PBE+D3(BJ) run on ZrI4 in C2/c finished: unit-cell edge length a = 13.49 Å, b lattice parameter = 8.262 Å, c-axis lattice parameter = 7.047 Å, density ρ = 5.063 g/cm3, mean distance to the closest neighbouring atom = 2.780 Å, conventional unit-cell parameter β = 90.41 ° [experiment: ZrI4 (α, orthorhombic): density 4.85 g/cm³]